ωB97X-D3(BJ) run on reactant complex of the gas-phase ligand exchange ScCp2Cl + AlH3 → ScHCpCl + AlH2Cp, 2S+1 = 1 finished: Sc-C distance (bond that the reaction breaks) = 2.43 Å, Sc-C Mayer bond order (bond that the reaction breaks) = 1.96, Al-H distance (bond that the reaction breaks) = 1.66 Å, Al-H Mayer bond order (bond that the reaction breaks) = 0.56, Sc-H distance (bond that the reaction forms) = 1.98 Å, Sc-H Mayer bond order (bond that the reaction forms) = 0.39